Computed values

With PET-MAD-S 1.6 (machine-learned potential), we obtain for WMo4Si3 in I4/mcm an elastic constant C44 of 105.0 GPa, a Poisson's ratio (Hill average) of 0.271, a longitudinal speed of sound in a polycrystal of 6.428 km/s, a transverse speed of sound in a polycrystal of 3.604 km/s and an elastic Debye temperature of 491.9 K. With SevenNet-l3i5 (machine-learned potential), we obtain for Ti4AuIn3 in P4/mmm an elastic constant C44 of 42.85 GPa, a Poisson's ratio (Hill average) of 0.376, a longitudinal speed of sound in a polycrystal of 4.218 km/s, a transverse speed of sound in a polycrystal of 1.879 km/s and an elastic Debye temperature of 237.2 K. With r²SCAN, we obtain for Mg6SnAl in P4/mmm (remark: doubtful: the k-mesh, or the interpolation on it, may be too coarse) an elastic constant C44 of 22.58 GPa. Calculations on Zr3Ir2RhAl3 in P-62m with PET-MAD-S 1.6 (machine-learned potential) yield an elastic constant C44 of 103.0 GPa, a Poisson's ratio (Hill average) of 0.351, a longitudinal speed of sound in a polycrystal of 4.886 km/s, a transverse speed of sound in a polycrystal of 2.342 km/s and an elastic Debye temperature of 303.7 K. Calculations on SnGe2O6 in P-31m with rigid-ion Morse (force field) yield an elastic constant C44 of 136.3 GPa, a Poisson's ratio (Hill average) of 0.259, a longitudinal speed of sound in a polycrystal of 8.057 km/s, a transverse speed of sound in a polycrystal of 4.595 km/s and an elastic Debye temperature of 699.6 K. With SevenNet-l3i5 (machine-learned potential), we obtain for RbKSc2P2O in I4mm an elastic constant C44 of 11.67 GPa, a Poisson's ratio (Hill average) of 0.191, a longitudinal speed of sound in a polycrystal of 4.268 km/s, a transverse speed of sound in a polycrystal of 2.637 km/s and an elastic Debye temperature of 302.7 K. With PET-MAD-S 1.6 (machine-learned potential), we obtain for MgInB4 in P6/mmm (remark: doubtful: it relaxed to a cell whose proportions differ from the given one's by over 8%) an elastic constant C44 of 81.81 GPa, a Poisson's ratio (Hill average) of 0.181, a longitudinal speed of sound in a polycrystal of 8.028 km/s, a transverse speed of sound in a polycrystal of 5.012 km/s and an elastic Debye temperature of 747.8 K. With MACE-MPA-0 (machine-learned potential), we obtain for Lu2CuO4 in I4/mmm an elastic constant C44 of 16.82 GPa and a Poisson's ratio (Hill average) of 0.346. Calculations on CdZn5S5Se in P3m1 with Stillinger-Weber (force field) yield an elastic constant C44 of 27.78 GPa, a Poisson's ratio (Hill average) of 0.327, a longitudinal speed of sound in a polycrystal of 5.264 km/s, a transverse speed of sound in a polycrystal of 2.668 km/s and an elastic Debye temperature of 322.1 K. With PBEsol+D3, we obtain for ZnBi2Te in R3m (in the ZnSb2Te lattice) an elastic constant C44 of 7.56 GPa and a Poisson's ratio (Hill average) of 0.414. Calculations on RuPt2AgAl4 in R-3m with MACE-MPA-0 (machine-learned potential) yield an elastic constant C44 of 28.73 GPa, a Poisson's ratio (Hill average) of 0.411, a longitudinal speed of sound in a polycrystal of 4.594 km/s, a transverse speed of sound in a polycrystal of 1.783 km/s and an elastic Debye temperature of 246.1 K. With r²SCAN, we obtain for AlYAg2 in Fm-3m an elastic constant C44 of 27.20 GPa, a Poisson's ratio (Hill average) of 0.391, a longitudinal speed of sound in a polycrystal of 4.152 km/s, a transverse speed of sound in a polycrystal of 1.754 km/s and an elastic Debye temperature of 218.9 K. Calculations on Ag2CuRu2 in I4/mmm with SevenNet-0 (machine-learned potential) yield an elastic constant C44 of 0.48 GPa, a Poisson's ratio (Hill average) of 0.466, a longitudinal speed of sound in a polycrystal of 3.683 km/s, a transverse speed of sound in a polycrystal of 0.927 km/s and an elastic Debye temperature of 127.0 K. Calculations on Pt3Cu4 in R3m with EAM (force field) yield an elastic constant C44 of 42.24 GPa, a Poisson's ratio (Hill average) of 0.372, a longitudinal speed of sound in a polycrystal of 3.857 km/s, a transverse speed of sound in a polycrystal of 1.742 km/s and an elastic Debye temperature of 248.6 K. With SevenNet-0 (machine-learned potential), we obtain for MgTi3Co4 in R-3m an elastic constant C44 of 34.53 GPa, a Poisson's ratio (Hill average) of 0.354, a longitudinal speed of sound in a polycrystal of 5.250 km/s, a transverse speed of sound in a polycrystal of 2.495 km/s and an elastic Debye temperature of 351.9 K. With PET-MAD-S 1.6 (machine-learned potential), we obtain for La3O4At in P4/mmm an elastic constant C44 of 21.27 GPa, a Poisson's ratio (Hill average) of 0.248, a longitudinal speed of sound in a polycrystal of 3.677 km/s, a transverse speed of sound in a polycrystal of 2.128 km/s and an elastic Debye temperature of 253.7 K. With PBEsol, we obtain for NaGdSe2 in R-3m an elastic constant C44 of 22.47 GPa, a largest spin moment on one atom of 6.774 μB, a Poisson's ratio (Hill average) of 0.240, a longitudinal speed of sound in a polycrystal of 3.640 km/s, a transverse speed of sound in a polycrystal of 2.129 km/s and an elastic Debye temperature of 239.0 K. Calculations on Ti3V3MoCo in R-3 with MACE-MPA-0 (machine-learned potential) yield an elastic constant C44 of 30.41 GPa, a Poisson's ratio (Hill average) of 0.395, a longitudinal speed of sound in a polycrystal of 4.970 km/s, a transverse speed of sound in a polycrystal of 2.075 km/s and an elastic Debye temperature of 288.5 K. Calculations on Ca6SnSiO2 in P4/mmm with PBEsol yield an elastic constant C44 of 53.03 GPa, a Poisson's ratio (Hill average) of 0.178, a longitudinal speed of sound in a polycrystal of 6.290 km/s, a transverse speed of sound in a polycrystal of 3.936 km/s and an elastic Debye temperature of 467.4 K. Calculations on PtNi3Ge2 in P3m1 with PET-OMat-S (machine-learned potential) yield an elastic constant C44 of 32.36 GPa, a Poisson's ratio (Hill average) of 0.406, a longitudinal speed of sound in a polycrystal of 4.304 km/s, a transverse speed of sound in a polycrystal of 1.715 km/s and an elastic Debye temperature of 245.2 K. Calculations on Pd3Sb in Pm-3m with PBEsol yield an elastic constant C44 of 50.94 GPa, a Poisson's ratio (Hill average) of 0.381, a longitudinal speed of sound in a polycrystal of 4.538 km/s, a transverse speed of sound in a polycrystal of 1.987 km/s and an elastic Debye temperature of 265.9 K. With PBEsol, we obtain for Li3VO4 in I4/mmm an elastic constant C44 of 109.8 GPa, a Poisson's ratio (Hill average) of 0.164, a longitudinal speed of sound in a polycrystal of 8.306 km/s, a transverse speed of sound in a polycrystal of 5.264 km/s and an elastic Debye temperature of 861.1 K. With WC, we obtain for Pd3In in Pm-3m an elastic constant C44 of 76.52 GPa, a Poisson's ratio (Hill average) of 0.375, a longitudinal speed of sound in a polycrystal of 4.485 km/s, a transverse speed of sound in a polycrystal of 2.007 km/s and an elastic Debye temperature of 268.8 K. Calculations on TiPtGe in P4/nmm with PET-OMAD-S (machine-learned potential) yield an elastic constant C44 of 42.04 GPa, a Poisson's ratio (Hill average) of 0.370, a longitudinal speed of sound in a polycrystal of 4.447 km/s, a transverse speed of sound in a polycrystal of 2.022 km/s and an elastic Debye temperature of 257.9 K.